DFT results

indium phosphide (InP) (space group F-43m), P recoil, E_PKA = 17.2 eV, single run, coordination 4 In, 144-atom box, 0 K, recoil angle ≈3° to [-1-1-1] and 3° to a PKA-to-neighbor bond vector, impact parameter b = 0.1 Å for In 2.5 Å ahead by r²SCAN molecular dynamics (remark: may be off, as a trajectory didn't conserve energy well) => recoil atom kinetic energy after 435.34 fs 0.06 eV, recoil atom kinetic energy after 650.77 fs 0.96 eV, recoil atom kinetic energy after 976.09 fs 0.22 eV
aluminum oxide (Al2O3), Al recoil, corundum-type, single 15.7 eV recoil event in a cell of 190 atoms at 0 K, primary knock-on atom bonded to 6 O, launched ~3° off [000-1] and 61° off the vector to a bonded neighbour, aimed to miss the Al atom 3.8 Å ahead by 0.2 Å by r²SCAN molecular dynamics => recoil atom kinetic energy after 3.19 fs 14.80 eV, recoil atom kinetic energy after 5.31 fs 13.65 eV, recoil atom kinetic energy after 7.48 fs 12.53 eV, recoil atom kinetic energy after 10.9 fs 11.33 eV, recoil atom kinetic energy after 15.78 fs 10.04 eV, recoil atom kinetic energy after 23.73 fs 4.73 eV
aluminum antimonide (AlSb) (space group F-43m), Al recoil, 9.95 eV PKA bonded to 4 Sb, 144-atom supercell, 0 K, recoil along [-1 1 0.2], 43° from the direction to a bonded neighbor, impact parameter 0.6 Å relative to the Al atom 4.3 Å ahead, single trajectory by r²SCAN molecular dynamics => recoil atom kinetic energy after 408.7 fs 0.15 eV, recoil atom kinetic energy after 608.36 fs 0.34 eV
gallium nitride (GaN) (space group P63mc), Ga recoil, wurtzite, coordinated by 4 N, 192-atom supercell at 0 K, recoil direction about 3° from [0001] and 3° from the direction to a bonded neighbor, impact parameter 0.1 Å with the N atom 1.9 Å ahead, single trajectory at a recoil energy of 42.8 eV by r²SCAN molecular dynamics => recoil atom kinetic energy after 58.2 fs 0.55 eV, recoil atom kinetic energy after 86.02 fs 0.68 eV, recoil atom kinetic energy after 129.56 fs 0.88 eV, recoil atom kinetic energy after 195.35 fs 1.82 eV, recoil atom kinetic energy after 290.55 fs 0.26 eV, recoil atom kinetic energy after 434.49 fs 0.53 eV
boron nitride (BN), N recoil, hexagonal BN structure, bonded to 3 B, 192-atom cell at 0 K, at r2SCAN+rVV10's lattice, kicked about 3° off [0001], 88° from pointing at a bonded neighbour, on a line that passes 0.2 Å from the B atom 3.2 Å ahead, one trajectory after a recoil of 32.6 eV by r²SCAN molecular dynamics => recoil atom kinetic energy after 25.64 fs 3.93 eV, recoil atom kinetic energy after 39.73 fs 3.93 eV, recoil atom kinetic energy after 58.74 fs 0.18 eV, recoil atom kinetic energy after 87.69 fs 1.24 eV, recoil atom kinetic energy after 132.08 fs 0.50 eV, recoil atom kinetic energy after 195.69 fs 0.05 eV
hafnia (HfO2), O recoil, 192-atom baddeleyite supercell (monoclinic, a < b < c, β = 99°) at 0 K, recoiling atom bonded to 3 Hf, launched along [0.56 1 0.7] 55° away from a bonded-neighbour direction, passing the O atom 2.7 Å ahead at 0.8 Å, one trajectory, recoil energy 35.7 eV by r²SCAN molecular dynamics => recoil atom kinetic energy after 313.09 fs 0.22 eV, recoil atom kinetic energy after 470.59 fs 0.11 eV
GaInAs2, Ga recoil, CuAu-type ordered zincblende, As_4 first-neighbour shell, 144 atoms, T = 0 K, direction [-0.41 -1 -0.02] at 41° to the closest bond, passing 1.3 Å from the As atom 4.7 Å ahead, one MD run with a 24.8 eV recoil by r²SCAN molecular dynamics => recoil atom kinetic energy after 5.39 fs 23.95 eV, recoil atom kinetic energy after 8.17 fs 22.85 eV, recoil atom kinetic energy after 12.49 fs 20.55 eV, recoil atom kinetic energy after 17.05 fs 18.49 eV, recoil atom kinetic energy after 26.63 fs 17.55 eV, recoil atom kinetic energy after 38.17 fs 15.00 eV
disilicon dinitride oxide (Si2N2O), N recoil, sinoite-type, c < b < a setting, 3-coordinated by Si, 200-atom cell, T = 0 K, PKA aimed ~3° off a bond axis, towards the bonded neighbour, 3° from the closest bond direction, 167° from c, passing 0.1 Å from the Si atom 1.7 Å ahead, one run, E_PKA = 74 eV by r²SCAN molecular dynamics => recoil atom kinetic energy after 291.66 fs 0.07 eV, recoil atom kinetic energy after 437.78 fs 0.08 eV
tungsten disulfide (WS2), S recoil, 2H phase, W coordination 3, 150 atoms, 0 K, r2SCAN+rVV10 a and c, Miller-Bravais recoil direction [-1 0.04 0.96 0.42], 4° from the nearest bond, impact parameter 0.2 Å relative to the W atom 2.4 Å ahead, one trajectory, recoil energy 17.2 eV by r²SCAN molecular dynamics => recoil atom kinetic energy after 4.48 fs 14.72 eV, recoil atom kinetic energy after 5.68 fs 12.77 eV, recoil atom kinetic energy after 8.42 fs 6.06 eV, recoil atom kinetic energy after 11.9 fs 0.07 eV, recoil atom kinetic energy after 17.39 fs 6.88 eV, recoil atom kinetic energy after 26.66 fs 9.43 eV
aluminum arsenide (AlAs) (space group F-43m), Al recoil, E_PKA = 24.8 eV, single run, coordination 4 As, 144-atom box, 0 K, recoil angle ≈3° to [111] and 3° to a PKA-to-neighbor bond vector, impact parameter b = 0.1 Å for As 2.5 Å ahead by r²SCAN molecular dynamics => recoil atom kinetic energy after 3.4 fs 23.15 eV, recoil atom kinetic energy after 5.17 fs 20.00 eV, recoil atom kinetic energy after 7.12 fs 13.74 eV, recoil atom kinetic energy after 11.09 fs 0.65 eV, recoil atom kinetic energy after 15.98 fs 4.60 eV, recoil atom kinetic energy after 24.24 fs 7.37 eV
tungsten diselenide (WSe2), Se recoil, 2H stacking, PKA with 3 bonded W, 150-atom cell, 0 K, lattice from r2SCAN+rVV10, launched along [-0.11 -0.89 1 -0.55] (104° from a bonded neighbour), path 1.2 Å from the Se atom 4.9 Å in front, one trajectory with 11.9 eV recoil energy by r²SCAN molecular dynamics (remark: may be off, as a trajectory didn't conserve energy well) => recoil atom kinetic energy after 7.21 fs 11.16 eV, recoil atom kinetic energy after 9.37 fs 10.77 eV, recoil atom kinetic energy after 13.8 fs 9.86 eV, recoil atom kinetic energy after 18.44 fs 8.89 eV, recoil atom kinetic energy after 28.54 fs 6.94 eV, recoil atom kinetic energy after 43.22 fs 4.88 eV